First-principles data

Cs2InAsCl6 (No. 225), gap: own, wavelength: 589, thickness: 500 | r²SCAN+rVV10 | birefringence at 589 nm 0.000